First-principles data

When monolayer CuLaP₂Se₆ in the CuInP₂S₆ structure (antipolar state, polarization alternating row by row of cells, polar form's lattice parameters) is calculated with LDA (remark: not checked against measurements), the total-energy difference E_tot − E_tot(polar) is -292.40 meV per 10-atom cell.